crystal	case	theory	remark	result
H interstitial in an amorphous Ga-Zn mixed oxide (Ga:Zn = 2:1 by moles of metal)	N = 168 atoms, sample 8	r2SCAN + transition-state theory	a learned potential made the glass; the activation energy is too high, to judge by measurements	base-10 logarithm of the defect diffusivity in cm²/s at 100 °C in the +1 charge state -17.4; base-10 logarithm of the defect diffusivity in cm²/s at 200 °C in the +1 charge state -14.0; base-10 logarithm of the defect diffusivity in cm²/s at 300 °C in the +1 charge state -11.8; base-10 logarithm of the defect diffusivity in cm²/s at 400 °C in the +1 charge state -10.3
H interstitial in an amorphous Ga-Zn mixed oxide (Ga:Zn = 5:1 by moles of metal)	N = 174 atoms, sample 2	r2SCAN + transition-state theory	a learned potential made the glass; the activation energy is too high, to judge by measurements	log10 of the defect diffusion coefficient in cm²/s at 100 °C, with the Fermi level at the CBM and trapping at charge -1 -12.2; log10 of the defect diffusion coefficient in cm²/s at 200 °C, with the Fermi level at the CBM and trapping at charge -1 -10.2; log10 of the defect diffusion coefficient in cm²/s at 300 °C, with the Fermi level at the CBM and trapping at charge -1 -9.0; log10 of the defect diffusion coefficient in cm²/s at 400 °C, with the Fermi level at the CBM and trapping at charge -1 -8.2
H interstitial in an amorphous In-W mixed oxide (In:W = 14:1 by moles of metal)	N = 156 atoms, sample 4	DD-PBE0 + transition-state theory with r2SCAN prefactors	a learned potential made the glass; the activation energy is too high, to judge by measurements on In-Ga-Zn oxides	base-10 logarithm of the defect diffusivity in cm²/s at 100 °C in the +1 charge state -16.1; base-10 logarithm of the defect diffusivity in cm²/s at 200 °C in the +1 charge state -13.2; base-10 logarithm of the defect diffusivity in cm²/s at 300 °C in the +1 charge state -11.3; base-10 logarithm of the defect diffusivity in cm²/s at 400 °C in the +1 charge state -10.0
interstitial H in amorphous In-Ga-Zn-O with an In:Ga:Zn atomic ratio of 1:4:1	N = 174 atoms, sample 8	HISS + transition-state theory with r2SCAN prefactors	a learned potential made the glass; the activation energy is too high, to judge by measurements	base-10 logarithm of the defect diffusivity in cm²/s at 100 °C in the +1 charge state -21.4; base-10 logarithm of the defect diffusivity in cm²/s at 200 °C in the +1 charge state -17.0; base-10 logarithm of the defect diffusivity in cm²/s at 300 °C in the +1 charge state -14.2
interstitial H in amorphous In-W-Zn oxide (In:W:Zn = 3:1:2)	155-atom sample no. 2	HSE06 (relaxed in HSE06) + transition-state theory with r2SCAN prefactors	a learned potential made the glass; the activation energy is too high, to judge by measurements on In-Ga-Zn oxides	log10 of the defect diffusion coefficient in cm²/s at 100 °C, with the Fermi level at the CBM and trapping at charge -1 -22.4; log10 of the defect diffusion coefficient in cm²/s at 200 °C, with the Fermi level at the CBM and trapping at charge -1 -17.8; log10 of the defect diffusion coefficient in cm²/s at 300 °C, with the Fermi level at the CBM and trapping at charge -1 -14.7; log10 of the defect diffusion coefficient in cm²/s at 400 °C, with the Fermi level at the CBM and trapping at charge -1 -12.6
H interstitial in an amorphous In-Ti mixed oxide (In:Ti = 5:1 by moles of metal)	N = 155 atoms, sample 3	HSE06 + transition-state theory with r2SCAN prefactors	a learned potential made the glass; the activation energy is too high, to judge by measurements on In-Ga-Zn oxides	base-10 logarithm of the defect diffusivity in cm²/s at 100 °C in the +1 charge state -19.2; base-10 logarithm of the defect diffusivity in cm²/s at 200 °C in the +1 charge state -15.5; base-10 logarithm of the defect diffusivity in cm²/s at 300 °C in the +1 charge state -13.1; base-10 logarithm of the defect diffusivity in cm²/s at 400 °C in the +1 charge state -11.5
interstitial H in amorphous In-Al-Zn-O with an In:Al:Zn atomic ratio of 3:1:2	N = 154 atoms, sample 1	HSE06 + transition-state theory with r2SCAN prefactors	a learned potential made the glass; the activation energy is too high, to judge by measurements on In-Ga-Zn oxides	base-10 logarithm of the defect diffusivity in cm²/s at 100 °C in the +1 charge state -18.3; base-10 logarithm of the defect diffusivity in cm²/s at 200 °C in the +1 charge state -14.7; base-10 logarithm of the defect diffusivity in cm²/s at 300 °C in the +1 charge state -12.4; base-10 logarithm of the defect diffusivity in cm²/s at 400 °C in the +1 charge state -10.7
interstitial H in amorphous In-Si-Zn-O with an In:Si:Zn atomic ratio of 3:1:2	N = 145 atoms, sample 6	DD-PBE0 + transition-state theory with r2SCAN prefactors	a learned potential made the glass; the activation energy is too high, to judge by measurements on In-Ga-Zn oxides	log10 of the defect diffusion coefficient in cm²/s at 100 °C, with the Fermi level at the CBM and trapping at charge -1 -19.7; log10 of the defect diffusion coefficient in cm²/s at 200 °C, with the Fermi level at the CBM and trapping at charge -1 -15.7; log10 of the defect diffusion coefficient in cm²/s at 300 °C, with the Fermi level at the CBM and trapping at charge -1 -13.1; log10 of the defect diffusion coefficient in cm²/s at 400 °C, with the Fermi level at the CBM and trapping at charge -1 -11.2